Simulation summary

ThTl<sub>3</sub> (Pm-3m) by optB86b-vdW (remark: doubtful) → mean density of states in a window of roughly ±0.2 eV centred on E<sub>F</sub> 0.739 states/eV per atom, avg. Fermi velocity v<sub>F</sub> 5.159 10⁵ m/s
W<sub>3</sub>Mo<sub>2</sub> (C2/m), (001) surface, 5.0 Å thick layer by PW91 (remark: doubtful: it includes the strain energy of another functional's geometry) → surface energy per unit area 3.25 J/m^2
h-MgO (P63/mmc), (0001) surface, 6.3 Å film by DFT (PBEsol) → VBM depth below vacuum 5.60 eV [experimental value: MgO (Fm-3m): ionisation energy = 6.7 eV (MIES)]
TiSi (Cmmm), (100) surface, 10.8 Å film by DFT (PBE) (remark: doubtful: it includes the strain energy of another functional's geometry) → surface energy per unit area 1.46 J/m^2